Relaxed structures from a DFT study of a recoiling Sb atom in Sb2Te3; tetradymite structure, bonded to 6 Te, 140-atom cell at 0 K, at r2SCAN+rVV10's lattice, 44° from pointing at a bonded neighbour, on a line that passes 2.0 Å from the Sb atom 3.8 Å ahead

They can include metastable forms, forms that only their symmetry keeps from distorting, and reference structures, such as a clean host or a free molecule. Many lattices were held, and may come from another functional. Learned potentials proposed many of the starting structures, and made any amorphous part.

A supercell after a recoil (56 Sb and 84 Te atoms), relaxed in r2SCAN:
140
Lattice="-10.7144 -8.6604 -10.3616 -6.4286 13.6091 -10.3616 8.5715 -12.3719 -10.3616" pbc="T T T"
Te -6.435 -6.141 -27.425
Te -12.883 0.073 -24.459
Te -4.305 -14.755 -24.364
Te -6.445 -11.085 -24.382
Te -4.292 -7.361 -24.409
Te -8.558 -7.348 -24.397
Te -10.714 -3.665 -24.411
Te -6.455 -3.662 -24.423
Te -2.173 -3.642 -24.443
Sb -6.438 -1.158 -22.774
Sb -10.742 -1.148 -22.75
Sb -2.163 -1.148 -22.761
Sb -6.451 -8.598 -22.741
Sb -2.129 -8.558 -22.678
Sb -4.304 -4.872 -22.724
Sb -4.343 -12.331 -22.637
Sb -8.584 -4.738 -22.607
Te -10.773 1.326 -20.875
Te -6.383 1.302 -20.857
Te -12.871 -2.389 -20.786
Te -4.298 -2.387 -20.776
Te -0.027 -2.392 -20.785
Te -8.581 -2.303 -20.753
Te -15.032 1.322 -20.785
Te -2.136 1.31 -20.762
Te -4.3 -17.263 -20.709
Te -6.439 -13.552 -20.689
Te -2.162 -13.544 -20.691
Te -8.578 -9.83 -20.71
Te -4.296 -9.822 -20.688
Te -0.002 -9.814 -20.706
Te -10.724 -6.113 -20.732
Te -6.434 -6.11 -20.708
Te -2.147 -6.115 -20.738
Sb -2.15 -18.487 -18.753
Sb -6.487 -3.651 -18.846
Sb -10.711 -3.633 -18.827
Sb -2.168 -3.613 -18.788
Sb 2.106 -3.595 -18.79
Sb -12.899 0.084 -18.8
Sb -4.249 0.095 -18.815
Sb -0.006 0.087 -18.806
Sb -15.063 3.809 -18.828
Sb -2.126 3.789 -18.76
Sb -4.286 -14.796 -18.723
Sb 0.015 -14.787 -18.741
Sb -6.414 -11.058 -18.749
Sb -2.16 -11.061 -18.738
Sb -8.587 -7.357 -18.744
Sb -4.292 -7.342 -18.726
Sb -0.006 -7.334 -18.742
Sb -10.883 3.823 -18.682
Sb -6.313 3.775 -18.734
Sb -8.619 1.976 -18.355
Te 2.162 -8.56 -17.051
Te -8.588 -4.844 -17.084
Te -4.306 -4.847 -17.087
Te -0.007 -4.847 -17.073
Te -2.137 -1.15 -17.089
Te 2.13 -1.163 -17.087
Te 0.007 2.519 -17.063
Te -2.143 -16.034 -17.035
Te -4.29 -12.308 -17.03
Te 0.008 -12.301 -17.036
Te -6.431 -8.571 -17.035
Te -2.125 -8.571 -17.04
Te -11.025 -1.307 -16.961
Te -12.909 2.521 -17.041
Te -4.273 2.51 -17.034
Te -10.718 6.231 -17.01
Te -6.431 6.197 -17.009
Te -6.145 -1.304 -16.943
Te -8.524 0.28 -16.19
Te -2.158 -13.536 -14.112
Te 2.126 -13.521 -14.098
Te -8.624 -9.774 -14.128
Te -4.296 -9.825 -14.078
Te 0.015 -9.804 -14.069
Te 4.312 -9.753 -14.127
Te -6.425 -6.089 -14.061
Te -10.738 -6.045 -14.097
Te -4.3 5.024 -14.057
Te -6.459 8.745 -14.093
Te -2.137 -6.118 -14.037
Te 2.134 -6.101 -14.048
Te -4.225 -2.451 -13.974
Te 0.002 -2.43 -14.03
Te -10.728 1.299 -13.975
Te -6.399 1.303 -13.967
Te -2.132 1.282 -14.038
Te -8.588 4.987 -14.047
Te -8.556 -2.44 -13.948
Sb 6.4 -11.006 -12.469
Sb -2.151 -11.088 -12.395
Sb -8.554 -7.376 -12.408
Sb -4.272 -7.402 -12.362
Sb 4.26 -7.379 -12.37
Sb 0.066 0.072 -12.386
Sb -8.592 7.519 -12.373
Sb -4.305 7.508 -12.397
Sb -6.431 11.254 -12.427
Sb -6.407 -11.105 -12.341
Sb 2.079 -11.108 -12.321
Sb -0.018 -7.396 -12.333
Sb -10.748 -3.658 -12.337
Sb -6.394 -3.696 -12.286
Sb -2.124 -3.67 -12.304
Sb 2.131 -3.683 -12.319
Sb -4.186 0.028 -12.271
Sb -6.434 3.838 -12.312
Sb -2.133 3.786 -12.341
Sb -8.556 0.056 -12.211
Te -10.729 -8.584 -10.401
Te -6.503 -8.552 -10.45
Te -2.154 -8.621 -10.386
Te 2.183 -8.579 -10.396
Te -4.29 2.546 -10.363
Te -6.444 6.271 -10.41
Te -8.578 -4.883 -10.348
Te -4.263 -4.905 -10.329
Te 0.028 -4.915 -10.309
Te -6.411 -1.18 -10.321
Te -2.126 -1.176 -10.343
Sb -2.143 -6.173 -8.392
Sb -6.461 -6.108 -8.396
Sb 2.129 -6.141 -8.364
Sb -4.251 -2.42 -8.369
Sb 0.025 -2.428 -8.364
Sb -6.424 1.31 -8.354
Sb -2.152 1.329 -8.377
Sb -4.293 5.024 -8.427
Te -4.314 7.523 -6.754
Te 4.297 -7.39 -6.664
Te -6.423 -3.659 -6.681
Te -2.124 -3.69 -6.682
Te 2.153 -3.66 -6.669
Te -4.274 0.084 -6.667
Te -0.011 0.082 -6.681
Te -2.132 3.816 -6.733
Te -2.177 -1.133 -3.751
